Relaxed structures from a DFT study of randomly placed Ni atoms on Ti sites in TiSi2 (Fddd); 11.9 per 100 lattice sites, or 36% of the Ti sites

They can include metastable forms, forms that only their symmetry keeps from distorting, and reference structures, such as a clean host or a free molecule. Many lattices were held, and may come from another functional. Learned potentials proposed many of the starting structures, and made any amorphous part.

A periodic cell (25 Ni, 140 Si and 45 Ti atoms), relaxed in PBEsol with the lattice free:
210
Lattice="-4.4998 -11.9743 4.1632 4.671 4.0621 12.8867 -11.629 8.1642 4.2654" pbc="T T T"
Si -1.109 -3.225 2.14
Si -1.155 -0.662 2.112
Ti -3.478 -1.981 2.195
Si -3.502 0.772 2.152
Ni -4.564 -7.966 4.063
Ni -0.349 0.051 4.12
Si -4.472 -10.7 4.151
Si -2.261 -6.607 4.223
Si -4.454 -5.398 4.186
Ni -7.229 -3.868 4.166
Ti -2.307 -3.925 4.224
Si -2.355 1.469 4.202
Si -4.752 2.745 4.237
Si -2.363 -1.254 4.289
Si -6.928 -1.201 4.325
Ti -4.656 0.097 4.306
Si -6.91 1.413 4.308
Ti -6.935 4.116 4.27
Si -9.276 5.361 4.314
Si -4.675 -2.662 4.391
Si -8.923 2.716 4.732
Si -8.037 -8.565 6.098
Ti -5.673 -9.874 6.218
Si -10.311 -7.229 6.189
Ti -8.014 -5.891 6.176
Si -5.684 -4.679 6.175
Si -3.505 -8.439 6.33
Si -5.778 -7.284 6.333
Si -10.387 -4.579 6.274
Si -1.024 -4.576 6.319
Si -8.032 -3.201 6.298
Si -12.728 -0.583 6.34
Si -0.91 0.908 6.315
Ti -12.708 2.23 6.273
Si -10.474 3.682 6.322
Si -3.362 4.778 6.307
Ni -3.083 -5.844 6.381
Si -3.331 -3.289 6.4
Ti -10.399 -1.876 6.375
Ti -1.056 -1.872 6.359
Ni -5.802 -1.693 6.445
Si -8.06 -0.504 6.435
Si -3.362 -0.508 6.391
Si -10.463 0.836 6.355
Ti -3.306 2.203 6.406
Si -7.918 5.26 6.384
Ti -10.327 6.343 6.396
Si -5.669 0.908 6.483
Si -5.599 3.587 6.52
Ni 1.533 1.814 6.634
Ni -7.763 2.063 6.669
Ni -13.735 -4.113 8.132
Ni -7.2 -7.966 8.19
Si -9.145 -6.627 8.267
Si -4.536 -6.571 8.367
Si -11.488 -5.17 8.401
Si -6.847 -5.156 8.367
Ti -4.6 -3.948 8.442
Si -13.972 -0.978 8.429
Si -4.682 6.474 8.42
Si -4.362 -9.472 8.463
Si -2.253 -5.28 8.498
Ti -9.236 -3.816 8.452
Si -6.859 -2.573 8.455
Si -2.251 -2.58 8.475
Si -4.585 -1.164 8.485
Si 0.083 -1.171 8.476
Si -9.262 -1.096 8.515
Ti -2.187 0.149 8.485
Ti -11.588 0.243 8.491
Si -9.189 1.527 8.476
Si -11.537 2.943 8.462
Si -2.046 2.855 8.54
Ti -9.133 4.329 8.494
Si -2.173 5.385 8.529
Si -11.53 5.576 8.51
Ti -2.26 -7.981 8.565
Si -11.598 -2.519 8.612
Ti -6.888 0.19 8.57
Si 0.156 1.324 8.581
Si -4.506 1.463 8.558
Si -6.808 3.061 8.573
Si -9.112 7.037 8.627
Si 2.369 2.635 8.661
Ni -4.222 4.008 8.651
Si -6.973 5.801 8.726
Ni 0.107 4.098 8.951
Si -5.696 -8.32 10.168
Ni -10.058 -5.963 10.229
Si -12.849 -4.007 10.41
Ni 0.951 -1.982 10.445
Ni -12.918 -1.519 10.4
Si -8.043 -4.604 10.534
Ti -1.079 -6.01 10.642
Ni -5.871 -5.646 10.598
Si -3.436 -4.713 10.593
Si -1.115 -3.265 10.573
Si -5.74 -3.162 10.623
Ti -8.135 -1.937 10.596
Ti -3.397 -1.915 10.614
Si -5.733 -0.591 10.646
Ti -10.4 2.199 10.631
Si -5.688 4.768 10.617
Si -10.356 4.951 10.647
Si -10.389 7.6 10.604
Si -10.473 -3.528 10.739
Si -15.014 -2.981 10.736
Si -10.385 -0.551 10.696
Si -1.08 -0.598 10.675
Si -3.392 0.804 10.676
Si -12.709 0.922 10.658
Si -8.137 0.864 10.684
Ti -5.769 2.115 10.69
Ti -1.091 2.071 10.742
Si -8.076 3.435 10.686
Si -3.384 3.37 10.721
Ti -3.44 6.11 10.671
Si -5.763 7.368 10.686
Si -3.502 -7.565 10.831
Si 1.14 0.648 10.836
Si 1.198 3.26 10.809
Si -1.132 4.828 10.788
Ni -8.139 6.165 10.899
Si -8.048 8.79 10.887
Si 0.065 -2.464 12.612
Si -4.562 -5.213 12.728
Ti -2.209 -3.951 12.734
Ti -6.936 -3.93 12.749
Si -4.567 -2.657 12.746
Si -11.609 -1.202 12.702
Si -6.901 -1.224 12.721
Ti -11.544 4.19 12.74
Si -2.213 -6.677 12.814
Si 0.132 -5.28 12.762
Si -9.275 -2.596 12.77
Si -13.734 -2.418 12.815
Si -2.285 -1.218 12.769
Ti -4.594 0.097 12.809
Ni -9.066 0.185 12.807
Si -11.543 1.46 12.769
Si -6.905 1.454 12.821
Si -4.606 2.836 12.847
Si -9.232 2.936 12.784
Si -4.63 5.376 12.817
Si 2.298 1.328 12.939
Si -2.314 1.423 12.878
Si 0.006 2.83 12.934
Ti -6.943 4.14 12.892
Ti -2.294 4.093 12.908
Ti 2.326 4.081 12.911
Si -0.008 5.372 12.917
Si -9.234 5.477 12.918
Si -2.299 6.745 12.901
Si -6.944 6.773 12.895
Ti -4.628 8.062 12.886
Ni -11.49 -3.651 13.046
Ni -0.143 0.238 12.964
Ti -9.226 8.102 12.997
Si -6.93 9.37 12.959
Si 1.304 -3.264 14.843
Ti -0.991 -1.944 14.834
Ni -5.712 6.064 14.841
Si -1.006 -7.249 14.929
Ti -3.334 -5.867 14.93
Si -5.655 -4.592 14.884
Si -0.976 -4.594 14.868
Si -8.032 -3.15 14.871
Si -3.357 -3.19 14.893
Ti -10.332 -1.844 14.922
Ti -5.715 -1.834 14.861
Si -3.356 -0.572 14.911
Si 1.234 -0.612 14.861
Si -12.621 -0.548 14.923
Si -8.031 -0.483 14.884
Si -10.305 0.862 14.876
Si -10.358 3.461 14.907
Si -5.776 0.831 14.959
Ti -3.432 2.117 15.026
Ti -8.031 2.191 14.961
Si -5.728 3.423 14.992
Si -3.408 4.808 14.996
Ni -1.12 6.095 14.975
Si -1.138 0.771 15.1
Si -1.127 3.3 15.059
Si -8.041 4.807 15.11
Si -3.5 7.358 15.07
Si -5.794 8.772 15.116
Ti -8.136 10.129 15.08
Si -8.011 7.471 15.164
Ni -4.555 -3.84 16.926
Si -9.181 6.255 16.857
Si -2.116 -5.243 16.971
Si -6.859 -2.598 16.966
Si -2.104 -2.374 16.99
Si -4.588 -1.235 16.991
Si -9.192 1.387 17.048
Si -9.173 -1.193 17.057
Ti -11.489 0.159 17.061
Ni -6.89 0.177 17.112
Si -4.616 1.499 17.124
Si -6.885 2.961 17.11
Ni -9.15 3.843 17.068
Ti -4.557 4.207 17.131
Si -6.498 6.002 17.13
Ni -7.031 8.521 17.226
Si -6.966 10.951 17.173
Ti -7.96 -1.958 19.146
Si -10.302 -0.611 19.151
Si -7.981 0.892 19.197
Ti -10.305 2.166 19.173

A periodic cell (25 Ni, 140 Si and 45 Ti atoms), relaxed in PBEsol with the lattice free:
210
Lattice="-11.5907 -4.1471 0.0221 2.1896 -12.1142 8.5188 -2.2566 8.0468 12.7533" pbc="T T T"
Ti -10.358 -6.205 2.129
Si -5.658 -3.522 2.139
Si -10.365 -3.442 2.141
Si -1.138 -3.286 2.075
Ti -8.012 -2.192 2.133
Ti -3.424 -2.075 2.136
Si -1.103 -0.745 2.132
Si -8.034 -4.867 2.2
Si -5.741 -0.877 2.164
Si -2.411 -6.374 4.076
Si -0.148 -5.29 4.137
Ti -9.312 -8.226 4.189
Si -6.966 -6.892 4.237
Ni -2.148 -3.793 4.218
Si -2.252 1.287 4.234
Si -9.193 -5.481 4.293
Ti -11.49 -4.166 4.306
Si -9.164 -2.885 4.279
Si -4.528 -2.897 4.301
Si 0.033 -2.674 4.255
Si -11.538 -1.43 4.25
Si -6.879 -1.43 4.3
Si -2.248 -1.276 4.274
Ti -4.595 -0.072 4.27
Ti -6.786 -4.252 4.382
Si -4.67 -5.714 4.638
Ni -8.262 -6.465 6.226
Si -5.836 -7.554 6.34
Ti 0.963 -6.017 6.331
Si -1.29 -4.654 6.347
Si -8.312 -11.591 6.368
Ti -1.401 -10.058 6.385
Si -8.269 -8.921 6.384
Si -3.695 -8.868 6.36
Si 0.933 -8.732 6.384
Si -10.487 -7.492 6.363
Si -1.432 -7.257 6.386
Ti -10.36 -2.128 6.396
Si -8.022 -0.838 6.404
Si -3.384 -0.764 6.387
Si -5.703 0.618 6.39
Si -1.106 0.731 6.369
Ti -3.396 2.053 6.365
Si -1.068 3.323 6.384
Ni -6.028 -10.185 6.509
Si -10.315 -4.86 6.456
Si -8.046 -3.398 6.458
Si -3.354 -3.319 6.463
Ti -5.662 -2.114 6.462
Ti -1.07 -1.949 6.48
Si -10.459 0.589 6.52
Ni -3.649 -6.122 6.795
Si -5.545 -4.686 6.824
Si -7.252 -5.563 8.322
Si -7.097 -13.629 8.43
Ni -2.339 0.084 8.35
Si -9.083 1.277 8.423
Si -4.586 1.285 8.444
Ti -4.595 3.987 8.432
Si -9.323 -14.971 8.495
Si -2.342 -13.444 8.506
Ti -9.37 -12.225 8.515
Ti -0.1 -12.103 8.495
Si -7.081 -10.934 8.482
Si -2.448 -10.835 8.549
Si -9.397 -9.47 8.517
Si -4.833 -9.382 8.519
Si -0.141 -9.397 8.497
Ti -7.122 -8.129 8.499
Ti -2.54 -8.088 8.509
Si -0.151 -6.752 8.503
Si -2.44 -5.224 8.529
Ni -9.365 -3.989 8.465
Ti -0.089 -4.002 8.523
Si -11.557 -2.812 8.496
Si -9.172 -1.377 8.49
Si -6.92 2.602 8.529
Si -2.249 2.815 8.487
Si -9.34 -6.914 8.632
Si -4.895 -6.864 8.594
Si -6.804 -2.821 8.554
Si -4.507 -1.253 8.595
Ni -11.524 -0.33 8.551
Ti -6.855 -0.119 8.553
Ni -4.558 -12.291 8.71
Si -11.33 -5.502 8.652
Ni -4.358 -3.573 8.712
Si -2.258 -2.507 8.65
Ni -5.58 1.899 10.434
Si -1.169 -0.696 10.499
Si -12.649 0.556 10.512
Si -8.148 -12.966 10.637
Si -5.873 -11.543 10.603
Ti -8.216 -10.258 10.646
Ti -3.624 -10.15 10.644
Ti 1.076 -10.111 10.6
Si -1.292 -8.787 10.623
Si 1.044 -7.377 10.614
Ti -1.301 -6.062 10.646
Si -8.019 -4.838 10.576
Si -3.659 -4.794 10.612
Si -10.396 -3.462 10.581
Ti -8.082 -2.175 10.639
Si -10.42 -0.865 10.581
Si -3.401 0.608 10.56
Ti -10.307 1.918 10.628
Ti -1.145 1.968 10.586
Si -3.47 3.23 10.555
Si -5.69 4.843 10.56
Si -1.26 -11.463 10.652
Si -10.546 -8.988 10.699
Si -5.96 -8.98 10.664
Si -3.61 -7.427 10.673
Ni -5.74 -6.236 10.748
Si -5.895 -3.634 10.674
Si -1.249 -3.421 10.701
Si -5.764 -0.898 10.688
Si -8.121 0.57 10.703
Si -8.376 -7.63 10.833
Ni -10.657 -6.526 10.811
Ni -3.429 -1.974 10.819
Si -7.989 3.283 10.759
Ni -3.156 6.075 10.781
Si -9.338 -5.549 12.604
Ni -9.477 -0.322 12.627
Ni -6.749 4.242 12.584
Si -7.044 -6.83 12.697
Ti -11.622 -4.216 12.708
Si -9.267 -2.934 12.748
Si -11.592 -1.537 12.732
Si -7.057 -1.176 12.739
Ti -4.715 0.044 12.739
Si -11.585 1.129 12.677
Si -2.347 1.241 12.702
Si -6.799 1.606 12.669
Ti -2.28 3.97 12.654
Si -4.501 5.347 12.668
Ti -7.065 -12.224 12.832
Si -9.401 -10.96 12.823
Si -4.765 -10.94 12.775
Si -2.428 -9.474 12.753
Ti -4.788 -8.145 12.781
Ti -0.094 -8.118 12.757
Si -2.464 -6.786 12.753
Si -0.129 -5.434 12.833
Si -4.85 -5.342 12.755
Ti -2.465 -4.095 12.773
Si -0.112 -2.798 12.791
Si -4.705 -2.682 12.771
Si -2.355 -1.299 12.77
Si -4.595 2.693 12.779
Ti -11.426 3.826 12.784
Si -9.091 5.201 12.769
Si -2.205 6.773 12.762
Si -7.016 -9.54 12.881
Ni -9.581 -8.407 12.867
Si -9.172 2.287 12.881
Ni -6.844 -3.788 12.981
Ni -3.159 2.043 14.699
Si -8.246 -8.822 14.839
Si -1.265 -7.39 14.845
Si -12.705 -0.844 14.82
Si -10.335 0.5 14.789
Ni -10.543 -10.211 14.928
Ni -5.592 -10.19 14.865
Si -3.564 -8.837 14.858
Si -10.479 -7.477 14.913
Si -5.922 -7.336 14.896
Ti -8.204 -6.132 14.887
Ti -3.6 -6.091 14.88
Si -10.489 -4.93 14.879
Si -1.35 -4.737 14.924
Si -8.141 -3.358 14.902
Si -3.648 -3.328 14.928
Ti -10.428 -2.187 14.894
Ti -1.26 -2.092 14.903
Ti -5.932 -1.901 14.896
Si -3.568 -0.752 14.872
Si -8.207 -0.724 14.888
Si -1.182 0.609 14.854
Si -5.651 3.352 14.922
Si -5.881 -4.733 14.958
Si -6.04 0.756 14.999
Ni -8.173 1.933 15.015
Ni -4.882 -3.824 16.939
Si -9.385 -9.47 17.001
Si -4.755 -6.984 16.998
Si -0.149 -6.671 17.008
Si -11.681 -5.48 17.021
Ti -9.334 -4.142 17.039
Ti -0.097 -4.077 17.011
Si -11.669 -2.87 17.003
Si -2.427 -2.723 17.045
Si -4.786 -1.218 16.99
Ti -2.482 0.06 17.016
Ti -7.071 -8.187 17.065
Si -9.392 -6.853 17.109
Si -2.352 -5.47 17.113
Si -7.1 -5.436 17.063
Si -7.089 -2.813 17.066
Si -9.318 -1.482 17.07
Ni -7.176 -0.398 17.079
Si -3.647 -4.696 19.033
Si -10.457 -8.906 19.15
Ni -10.802 -6.172 19.084
Ti -5.856 -6.108 19.145
Si -1.261 -3.378 19.121
Si -8.123 -7.453 19.209
Si -5.871 -3.469 19.174
Si -8.092 -4.723 19.266

A periodic cell (25 Ni, 140 Si and 45 Ti atoms), relaxed in PBEsol with the lattice free:
210
Lattice="-11.531 -0.0377 -4.1951 -2.4131 -12.1449 8.5762 -2.3496 8.0232 12.7764" pbc="T T T"
Si -10.295 0.67 -2.064
Si -8.034 -0.661 -2.032
Ni -10.614 -2.047 -1.948
Si -6.998 -2.831 0.018
Si -9.341 -1.436 0.009
Si -4.685 -1.233 0.008
Ti -2.26 0.038 -0.023
Si -11.558 -5.416 0.069
Ti -9.256 -4.134 0.091
Si -11.564 -2.825 0.091
Ni -7.118 -0.472 0.083
Ti -11.555 -0.011 0.091
Si -9.257 1.336 0.165
Ni -10.48 -6.257 2.016
Ti -3.543 -1.97 2.144
Si -5.86 -0.774 2.12
Si -8.027 0.547 2.057
Si -3.531 0.757 2.109
Si -12.666 -7.416 2.211
Si -8.21 -4.943 2.231
Si -10.485 -3.372 2.24
Si -5.789 -3.388 2.154
Si -1.234 -3.351 2.159
Ti -8.157 -2.187 2.188
Ti -12.741 -2.072 2.213
Si -10.423 -0.876 2.2
Si -1.184 -0.674 2.158
Si -12.736 0.621 2.211
Si -12.681 -4.79 2.26
Ni -5.779 1.944 2.287
Ni -10.702 2.119 2.302
Ti -4.668 -0.053 4.247
Si -6.955 1.263 4.23
Si -13.823 -10.893 4.337
Si -6.958 -6.886 4.345
Si -11.449 -6.744 4.306
Si -4.632 -5.421 4.308
Ti -7.001 -4.11 4.267
Ti -2.317 -4.091 4.291
Ni -11.791 -3.941 4.321
Si -9.337 -2.788 4.346
Si -4.663 -2.776 4.284
Si -6.99 -1.37 4.279
Si -11.586 -1.263 4.342
Si -2.345 -1.323 4.277
Ti -9.263 -0.007 4.29
Si -11.601 1.3 4.342
Si -2.371 1.328 4.261
Si -9.352 2.695 4.278
Si -4.618 2.671 4.28
Ti -6.976 3.972 4.275
Si -11.52 -9.338 4.389
Ti -9.207 -8.178 4.405
Ti -11.667 4.061 4.362
Si -9.14 -5.544 4.575
Ni -5.485 -10.147 6.244
Si -3.406 -8.907 6.403
Ti -3.47 -6.137 6.446
Si -5.823 -4.838 6.395
Si -10.538 -4.669 6.377
Si -3.504 -3.388 6.427
Si -8.16 -3.316 6.399
Ti -5.866 -2.103 6.438
Si -8.102 -0.768 6.435
Si -3.533 -0.783 6.399
Si -5.863 0.652 6.38
Ti -8.121 1.974 6.379
Ni -3.373 2.024 6.361
Si -5.834 3.253 6.413
Si -1.229 3.379 6.389
Si -12.731 -8.875 6.505
Si -5.722 -7.543 6.451
Si -10.388 -7.417 6.489
Ni -7.906 -6.441 6.518
Ti -12.695 -6.108 6.514
Si -12.692 -3.349 6.494
Ti -10.411 -2.016 6.537
Si -12.75 -0.749 6.465
Si -10.432 0.717 6.472
Ti -12.769 2.014 6.498
Si -10.423 3.34 6.501
Si -8.231 4.585 6.542
Si -12.803 4.761 6.507
Ti -10.384 -10.108 6.582
Si -8.033 -8.882 6.599
Si -8.222 -11.549 6.672
Ni -9.179 -4.215 8.3
Ni -6.898 0.093 8.41
Si -6.904 5.398 8.444
Si -6.901 -10.606 8.472
Si -4.659 -9.455 8.476
Ni -6.783 -8.079 8.506
Ti -2.32 -8.099 8.546
Si -7.046 -5.392 8.458
Ti -4.746 -4.067 8.545
Si -2.401 -2.697 8.548
Si -4.725 -1.282 8.512
Ti -2.392 0.015 8.532
Si -4.623 1.382 8.455
Si -6.981 2.705 8.484
Si -2.416 2.753 8.53
Ti -4.71 4.045 8.504
Si -2.457 5.375 8.537
Ti -11.551 -8.093 8.641
Si -13.911 -6.828 8.633
Si -4.651 -6.791 8.579
Si -9.355 -6.666 8.625
Si -2.357 -5.37 8.576
Ti -13.918 -4.098 8.624
Si -7.112 -2.804 8.599
Si -13.842 -1.418 8.596
Ti -11.515 -0.102 8.633
Si -13.878 1.238 8.6
Si -9.251 1.255 8.559
Si -11.605 2.707 8.621
Ti -13.934 3.987 8.605
Si -9.229 6.684 8.571
Si -13.921 -9.456 8.656
Si -11.537 -5.372 8.687
Si -9.14 -1.327 8.713
Ni -9.531 4.023 8.718
Si -11.713 5.443 8.669
Si -9.192 -9.421 8.771
Si -11.59 -2.754 8.797
Si -5.897 -8.802 10.624
Si -8.185 -7.52 10.598
Ti -5.963 -6.092 10.648
Si -8.307 -4.937 10.568
Si -5.899 -0.658 10.648
Ti -3.561 -10.128 10.667
Si -3.544 -7.424 10.686
Si -3.541 -4.741 10.672
Si -10.371 -3.67 10.672
Si -5.913 -3.342 10.655
Ni -13.242 -2.192 10.733
Ti -3.583 -2.018 10.65
Si -12.762 0.601 10.704
Si -8.098 0.57 10.671
Si -3.596 0.701 10.675
Ti -10.421 1.907 10.723
Ti -5.916 1.979 10.654
Si -12.776 3.143 10.73
Si -8.18 3.302 10.671
Si -3.587 3.264 10.674
Si -5.962 4.629 10.666
Si -10.538 4.733 10.717
Ni -3.799 5.815 10.723
Ti -8.16 5.975 10.701
Si -5.837 7.247 10.72
Si -10.528 -8.883 10.764
Si -12.857 -7.46 10.776
Si -12.846 -4.769 10.816
Ni -10.774 -6.15 10.949
Ni -8.034 -1.961 10.867
Si -10.286 -0.805 10.891
Si -11.729 -1.52 12.74
Ni -4.69 -0.071 12.712
Si -2.441 6.644 12.737
Ti -4.753 -8.104 12.803
Si -7.113 -6.863 12.789
Si -4.738 -5.368 12.776
Ti -7.064 -4.093 12.754
Si -9.33 -2.882 12.801
Si -4.777 -2.724 12.797
Ti -13.951 -0.198 12.799
Ni -9.213 0.269 12.82
Si -7.019 1.329 12.812
Si -4.7 2.728 12.767
Si -4.679 5.332 12.831
Si -9.355 -5.484 12.882
Si -14.057 -5.337 12.905
Si -6.98 -1.429 12.915
Si -11.605 1.147 12.854
Si -9.341 2.66 12.882
Ni -6.92 3.975 12.856
Si -11.702 -6.868 12.962
Ti -11.652 -4.123 12.951
Si -13.996 -2.777 12.962
Si -3.679 -0.75 14.822
Si -5.928 -7.403 14.948
Ti -3.63 -6.092 14.939
Ni -8.017 -6.044 14.868
Si -5.909 -4.853 14.898
Si -8.187 -3.433 14.94
Si -3.682 -3.406 14.906
Si -8.253 -0.804 14.896
Si -10.382 0.466 14.929
Si -5.847 0.643 14.89
Ti -3.581 1.938 14.897
Si -5.884 3.238 14.934
Ti -12.91 -6.064 15.048
Si -10.479 -4.888 15.046
Ti -10.492 -2.177 15.008
Si -12.706 -0.798 14.954
Ti -8.16 1.871 14.981
Si -12.806 -3.391 15.143
Ni -5.842 -2.194 15.066
Si -14.965 -4.599 15.213
Ni -15.005 -1.972 15.194
Ni -4.777 -4.117 16.815
Si -4.65 -1.509 17.04
Si -7.1 -5.519 17.105
Si -6.915 -2.922 17.053
Ti -6.954 -0.159 17.056
Si -4.669 1.166 17.067
Ti -9.281 -4.124 17.159
Si -11.541 -2.804 17.23
Si -9.248 -1.442 17.188
Ni -13.751 -4.079 17.299
Si -5.654 -3.843 19.122
